Calculated properties

formula; symmetry; case; theory; remark; result
PdNi2InSb; P3m1; +1% biaxial strain in the (0001) plane; HSE06 hybrid DFT; -; calculated band gap 0.00 eV
C12H24MnN6O2S4; P21/c; at 2 GPa; HSE06+D3(BJ); -; calculated band gap 4.25 eV
Ni2CrS4; I-42m; -; TM; -; density of states within about 0.2 eV of the Fermi level 0.890 states/eV per atom
TaWN2; P-3m1; -; r2SCAN meta-GGA; -; "density 15.62 g/cm³; mean distance to the nearest neighbour 2.206 Å; lattice constant a 2.873 Å; lattice constant c 17.53 Å; mean distance from the W site to its 6 nearest neighbours 2.196 Å"
TiFeN; P4/nmm; spins parallel; r2SCAN meta-GGA; doubtful; volume 10.5 Å³ per atom
Sn3Si4Ge7; R3m; R3m order with 43% unlike pairs; r2SCAN meta-GGA; -; volume 24.3 Å³ per atom
CdCu7O8; P3m1; -; r2SCAN meta-GGA; -; "lattice constant a 3.164 Å; lattice constant c 21.66 Å; density 6.061 g/cm³; mean distance to the nearest neighbour 1.937 Å; shortest distance from Cd to its first shell of neighbours 2.160 Å; longest distance from Cd to its first shell of neighbours 2.186 Å"
BaMgAsO4F; C2/c; -; mTASK; -; calculated smallest direct gap 6.696 eV
RhCu5; Cmmm; -; PET-OMat-S (machine-learned potential); -; volume 12.3 Å³ per atom
CdSbI; P2_1/m; -; SevenNet-0+D3(BJ) (machine-learned potential); doubtful; formation energy -0.41 eV per atom
NdOI; P4/nmm; -; rVV10; doubtful; hole mass (harmonic mean over directions) 6.288 m_e
CsBiS2; R3m; -; TM; -; volume 30.0 Å³ per atom